With ωB97M-V/SMD//B3LYP-D4, we obtain for the aqueous cleavage of the Si-O bond of SiF2-O in the ring SiF2O(SiH2O) (a cluster model of strained SiO2) by water (3 further explicit waters, in pure water, associative path) (remark: this method missed its lab check; rough, as its top isn't a saddle) a Gibbs free energy barrier at 25 °C (largest rise from the reactants or any preceding minimum) of 25.7 kJ mol⁻¹ and a log10 of the reaction rate per bond in 1/s from the Eyring equation for pure water at 25 °C of 8.3.